When Ni_Co in Fe2Co (space group P-3m1) (substitution level 1/9) is calculated with r2SCAN, the density of states within about 0.4 eV of the Fermi level is 0.525 states/eV per atom, the spin polarisation near the Fermi level is -50.42 %, the net spin moment of the cell is 65.8 μB and the largest spin moment on one atom is 2.893 μB.
When neutral v_Ni (site 2 of 2) in CoPtNi6 (space group P-6m2) (24-atom supercell) is calculated with BEEF-vdW, the density of states within about 0.4 eV of the Fermi level is 1.465 states/eV per atom, the spin polarisation near the Fermi level is -68.68 %, the net spin moment of the cell is 17.25 μB and the largest spin moment on one atom is 1.878 μB.